| Formula | Case | Functional | Remark | Result |
|---|---|---|---|---|
| clean W(110) | C atom (in C2H5; bonded to 3 H and C, and to W of the surface) of reacted GaEt3 (split into C4H10Ga (on W) and C2H5 (on W)), 0.88 nm⁻² coverage | r2SCAN on r2SCAN+rVV10 geometries | other products may be lower | Bader atomic charge q(C) in the electronic ground state -0.05 e; C Bader charge (core-hole state, incl. hole charge) -1.10 e; number of electrons gained by the adsorbate on core-hole formation from Bader analysis, which overestimates the charge transfer 0.62 |
| clean Pt(111) | C atom (in C5H5Ru; bonded to H, 2 C and Ru; one of 5 alike) of the adsorbed product of the step RuCp2 → Ru(C5H5)* + C5H5*, 0.94 nm⁻² coverage | r2SCAN on r2SCAN+rVV10 geometries | the program warned about the relaxation's electronic state; the product may have lower forms | Bader atomic charge q(C) in the electronic ground state -0.11 e; C Bader charge (core-hole state, incl. hole charge) -1.22 e; number of electrons gained by the adsorbate on core-hole formation from Bader analysis, which overestimates the charge transfer 0.87; initial-state ΔBE(C 1s) range across like atoms (max − min) 0.12 eV |
| (101) surface of α-cristobalite SiO2 with a single-silanol density of 4.9 nm⁻² | C atom (in C2H8HfInO3; bonded to 3 H and In; one of 2 alike) of the adsorbed product of the step Hf-O-H* + InMe3 → Hf-O-InMe2* + CH4 (earlier: HfCl4 binds at O-H and loses Cl as HCl, then H2O replaces the grafted group's Cl with OH, releasing HCl (three times)), 0.61 nm⁻² coverage | r2SCAN on r2SCAN+rVV10 geometries | the product may have lower forms | Bader atomic charge q(C) in the electronic ground state -0.29 e; C Bader charge (core-hole state, incl. hole charge) -1.19 e; number of electrons gained by the adsorbate on core-hole formation from Bader analysis, which overestimates the charge transfer 0.07; initial-state ΔBE(C 1s) range across like atoms (max − min) 0.16 eV |
| clean Ru(0001) | C atom (bonded to 2 H, C and S) of intact adsorbed EtSH, 0.99 nm⁻² coverage | r2SCAN on r2SCAN+rVV10 geometries | at best metastable, as a reacted form is lower | Bader atomic charge q(C) in the electronic ground state -0.11 e; C Bader charge (core-hole state, incl. hole charge) -1.08 e; number of electrons gained by the adsorbate on core-hole formation from Bader analysis, which overestimates the charge transfer 0.68 |